DFT results

DFT-PBEsol gives rhombohedral InB3N3P (R3m) a lowest optical phonon at the zone centre (negative if imaginary) of 97.27 cm⁻¹.

DFT-PBEsol gives cubic CaLaIr2 (Fm-3m) a formation energy of -0.27 eV/atom.

GFN1-xTB (tight binding) predicts that monoclinic GaAl5P5As (Cm) has a volume of 21.6 Å³/atom.

hybrid DFT (HSE06) predicts that Mg3N2 (P63/mmc) (-1.5% biaxial strain in the (0001) plane) has a strain normal to the (0001) plane of 0.689 %.

PET-OMat-S (machine-learned potential) gives tetragonal ScRh2PtB (P4/mmm) a shear modulus (Hill average) of 77.55 GPa, a Young's modulus (Hill average) of 205.4 GPa, an elastic constant C11 of 332.9 GPa, an elastic constant C12 of 127.7 GPa, an elastic constant C13 of 114.4 GPa and an elastic constant C33 of 377.4 GPa.

Measurements on unstrained GeO2 (hexagonal, quartz type, P3121) find a band gap of 6.6 eV. hybrid DFT (HSE06) gives hexagonal germanium dioxide (biaxially strained by -3% in the (0001) plane) a computed band gap of 5.52 eV.

HISS gives orthorhombic TiTaWAl (Pmmm) a density of states within about 0.2 eV of the Fermi level of 0.530 states/eV per atom and a mean Fermi velocity of 3.855 10⁵ m/s.

DFT (r2SCAN) predicts that trigonal In2Ga2Sb3As (P3m1) (biaxially strained by -1.5% in the (0001) plane) has a strain normal to the (0001) plane of 0.686 %.

hybrid DFT (HSE06) predicts that tetragonal Mg4La5Y3 (I4/mmm) has a density of states within about 0.4 eV of the Fermi level of 0.989 states/eV per atom and an energy of mixing from MgLa2 and MgY2 in the P4/mmm structure of 0.122 meV/atom.

hybrid DFT (HSE06) predicts that PbSiTeO6 (P312) has a computed band gap of 3.77 eV.

PET-OMAD-S (machine-learned potential) gives tetragonal RbMgH2F (P4/mmm) (+2.25% uniaxial strain parallel to [110]) an energy relative to the unstrained cell of 1.650 meV/atom and a uniaxial stress, positive in tension of 1.690 GPa.

PBE0 predicts that tetragonal SnSi3 (P-4m2) (at p = 2 GPa) has a computed band gap of 1.39 eV.

r²SCAN-L predicts that trigonal AlBNP (P3m1) has a computed smallest direct gap of 1.657 eV.

mTASK predicts that Mg5HgO6 (P-3m1) has an electron effective mass of 0.85 m_e.

DFT (r2SCAN) gives SnSi4C5 (Imm2) a formation energy of -0.08 eV/atom.

DFT (r2SCAN) gives tetragonal Ti3HfCu2 (P4/mmm) a density of states within about 0.2 eV of the Fermi level of 0.841 states/eV per atom, a spin polarisation near the Fermi level of -0.03 %, a largest spin moment on one atom of 0.893 μB, a Drude plasma energy (mean over directions) of 3.429 eV, a Drude plasma energy (in the basal plane) of 3.800 eV and a Drude plasma energy (along c) of 2.526 eV.

vdW-DF3-opt2 predicts that irarsite (IrAsS) (P213) has a computed smallest direct gap of 1.978 eV.

HSE06+D3(BJ) gives rhombohedral SnMoS4 (R3m) an electron effective mass of 0.45 m_e.

r²SCANh predicts that cubic perovskite CsYbCl3 (Pm-3m) (+2.4% uniaxial strain along [110], other dimensions held) has a computed band gap of 2.22 eV.

PET-OMat-S (machine-learned potential) gives monoclinic Ga2Al2P3Sb (C2) a lowest optical phonon at the zone centre (negative if imaginary) of 88.23 cm⁻¹.

SevenNet-l3i5 (machine-learned potential) predicts that trigonal BaIrSiO6 (P312) (-1% uniaxial strain parallel to [11-20]) (remark: without LO-TO splitting) has a highest zone-center phonon of 700 cm-1.

DFT (r2SCAN) gives tetragonal TaZn2Sb (I-4m2) a density of 10.62 g/cm³, a mean distance to the nearest neighbour of 2.783 Å, a lattice constant a of 3.935 Å, a lattice constant c of 8.751 Å and a mean distance from the Ta site to its 12 nearest neighbours of 2.889 Å.

DFT-PBEsol gives Cu3Au-type VIr3 a lowest optical phonon at the zone centre (negative if imaginary) of 124.0 cm⁻¹.

TASK predicts that rhombohedral Mg2Zn3S4Se (R3m) has a hole mass (harmonic mean over directions) of 0.500 m_e.

PET-MAD-S 1.6 (machine-learned potential) gives tetragonal Al4AsSb3 (P-4m2) (-2% uniaxial strain parallel to [100]) a mean lattice thermal conductivity at 300 K of 32.79 W/(m K), a lattice thermal conductivity across the c axis at 300 K of 34.87 W/(m K), a lattice thermal conductivity along the c axis at 300 K of 28.62 W/(m K) and a mean lattice thermal conductivity at 300 K with a single isotope of each element of 33.47 W/(m K).

BEEF-vdW gives hexagonal Sc3CuIn3Si2 (P-62m) a volume of 19.6 Å³/atom.

r²SCAN+D3(BJ)+SOC gives monoclinic Al4Sb3N (Cm) a density of states within about 0.4 eV of the Fermi level of 0.181 states/eV per atom.

DFT-PBEsol gives tetragonal Ga2MoWO8F2 (P-4m2) (+1.6% uniaxial strain parallel to [100]) (remark: without LO-TO splitting) a highest zone-center phonon of 996 cm-1.

hybrid DFT (HSE06) predicts that orthorhombic Ag2ZnGeS2Te2 (Fmm2) (remark: doubtful: the gap is so narrow that the bands may be inverted) has an electron effective mass of 0.12 m_e.

HISS gives tetragonal TaRh2Ga (I4/mmm) (remark: without LO-TO splitting) a highest zone-center phonon of 244 cm-1.

DFT (LDA) gives tetragonal RbAgSe (P4/nmm) (remark: doubtful: it includes the strain energy of another functional's geometry) a formation energy of -0.61 eV/atom.

SevenNet-0+D3(BJ) (machine-learned potential) gives trigonal CsInRuH6 (P312) a formation energy of -0.25 eV/atom.